Simulation summary

| Formula | Symmetry | Case | Theory | Remark | Result | expt. |
|---|---|---|---|---|---|---|
| AlInSbBi | Pmm2, #25 | - | HSE06 hybrid DFT | - | heat of formation -0.14 eV per atom | - |
| Mn2Sn | I4/mmm | - | r2SCAN meta-GGA | doubtful; without LO-TO splitting | top zone-centre optical mode 218 cm⁻¹ | - |
| YSe2 | P4/nmm, #129 | - | DFT (PBEsol) | - | average volume per atom 22.0 Å3/atom | - |
| PtCd5 | P-6m2, #187 | - | HISS | - | near-Fermi-level density of states (DOS, window half-width ≈ 0.2 eV) 0.251 states/eV per atom | - |
| CaAgZn2Al | Imm2 | - | MACE-MPA-0 (machine-learned potential) | - | heat of formation -0.24 eV per atom | - |
| TiWS2Te2 | P-6m2, #187 | - | optPBE-vdW | doubtful: the cells may be in different spin or electronic states, so their differences needn't come from the stated change | net spin moment 0.03 Bohr magnetons per atom | - |
| ordered Rh2Ga0.5Al0.5Sn | Pmmm, #47 | - | DFT-LDA | doubtful: it includes the strain energy of another functional's geometry | heat of formation -0.55 eV per atom | - |
| Zr3Mo | Immm, #71 | - | r2SCAN meta-GGA | - | ρ 7.279 g/cm3; average nearest-neighbor distance 2.821 Å; a-axis length 3.421 Å; unit-cell parameter b 4.955 Å; unit cell dimension c 9.948 Å; mean bond length between the Zr site and its 14 nearest neighbours 3.235 Å | - |
| MoSiGe | P3212, #153 | - | PET-MAD-S 1.6 (machine-learned potential) | without LO-TO splitting | top zone-centre optical mode 350 cm⁻¹ | - |
| KGeP | P63mc | - | PBEsol+D3 | - | heat of formation -0.33 eV per atom | - |
| LaRu | Pm-3m, #221 | - | HSEsol+SOC | doubtful | ⟨v_F⟩ 8.332 10⁵ m/s | - |
| MnRhPtSn | F-43m, #216 | - | PET-OMat-S (machine-learned potential) | without LO-TO splitting | top zone-centre optical mode 179 cm⁻¹ | - |
| NaAg2ScCl6 | R-3, #148 | - | DFT (PBEsol) | - | elastic stiffness c44 11.63 GPa; highest Γ-point phonon frequency of the simulation cell 280.7 cm⁻¹; E_mix (ref. Na3ScCl6 and Ag3ScCl6, both R-3) -2.888 meV atom⁻¹; ν_VRH 0.343; longitudinal sound velocity v_l (polycrystalline) 3.526 km/s; v_t (polycrystal) 1.723 km/s | - |
| ordered In0.2Al0.8Sb | Cm, #8 | in the GaAl4Sb5 lattice | DFT (PBEsol) | - | frequency of the lowest Γ-point optical mode (negative values denote imaginary frequencies) 38.18 cm⁻¹ | - |
| Ag2LiGaF6 | Fm-3m | - | DFT-LDA | doubtful: it includes the strain energy of another functional's geometry | heat of formation -2.19 eV per atom | - |
| chalcopyrite ZnSiP2 | I-42d | - | DD-RSH-CAM | - | computed minimum vertical band gap 1.959 eV | smallest direct gap = 2.96 eV (298 K) |